DFT results

With r2SCAN, we obtain for strontium palladium vanadium oxide (SrPdVO5) in P-1 a volume of 13.5 Å³/atom.
Calculations on SrSeO3 in P21/m with r2SCAN yield an elastic constant (C11) of 121 GPa, an elastic constant (C12) of 46.1 GPa, an elastic constant (C13) of 34.6 GPa, an elastic constant (C22) of 113 GPa, an elastic constant (C23) of 24.1 GPa and an elastic constant (C33) of 102 GPa.
With r2SCAN+rVV10 shifted to the HSE06 gap, we obtain for CdSn2O2IBr in Cm a refractive index at 589 nm (perpendicular to the ab plane) of 2.35, a refractive index at 589 nm (along b) of 2.50 and a refractive index at 589 nm (along a) of 2.70.
Calculations on Ba2Pd2Ga in Immm with r2SCAN yield a volume of 26.9 Å³/atom.
With r2SCAN, we obtain for the Sr-Cu-Ga compound Sr2Cu3Ga5 in P-4m2 an interband ε2 (3 eV) of 12 and an interband ε2 (5 eV) of 6.0.
Calculations on AcSb5O12 in R-3m with r2SCAN yield a volume of 14.7 Å³/atom.
Calculations on C21H30CuF6Sb in R3 with r2SCAN+rVV10 yield an electron mass (in the ab plane) of 3.7 m_e and an electron mass (along c) of 4.1 m_e.
With r2SCAN+U, we obtain for V2O3F3 in P1 a distance to the next valence band of its spin of 1.19 eV.
With r2SCAN+rVV10, we obtain for C10H21ClN2O in P21 an electron mass (along a) of 2.1 m_e and an electron mass (along b) of 49 m_e.
Calculations on PTO in P2/c with r2SCAN yield an electrons per atom (filled shells, Pb 6s) of 1.8, a band centre from the valence band top (filled shells, Pb 6s) of -5.44 eV, an electrons per atom (filled shells, Pb 6p) of 1.0, a band centre from the valence band top (filled shells, Pb 6p) of -2.88 eV, an electrons per atom (filled shells, Ti 3d) of 2.1 and a band centre from the valence band top (filled shells, Ti 3d) of -3.25 eV.
With r2SCAN+rVV10, we obtain for potassium lutetium selenide (KLu5Se8) in C2/m a nearest neighbours (Lu–Se) of 2.73 Å and a nearest neighbours (K–Se) of 3.60 Å.
Calculations on AgIn2SbTe2 in Cmc21 with r2SCAN+rVV10 shifted to the HSE06 gap yield a refractive index at long wavelengths of 3.54, an electronic permittivity of 12.5, a refractive index at 589 nm of 3.51, a birefringence at long wavelengths of 0.391, a birefringence at 589 nm of 0.708 and an onset of direct absorption at 1 per μm of 0.58 eV.
With r2SCAN+rVV10, we obtain for In(HF2)F2 in C2/c an electron mass (at 19° from a) of 0.48 m_e, an electron mass (at 19° from the normal to the ab plane) of 0.60 m_e and an electron mass (along b) of 0.63 m_e.
Calculations on lanthanum magnesium gallium selenide (La3MgGaSe7) in P63 with r2SCAN yield a r2SCAN gap without the coupling of 2.27 eV.
With r2SCAN, we obtain for SrAgGa in P-6m2 a bulk modulus of 44 GPa.
Calculations on indium molybdenum oxide (In3MoO7) in P21 with r2SCAN+U yield an other spins edge below the valence band top of 0.97 eV and an other spins edge above the conduction band bottom of 0.34 eV.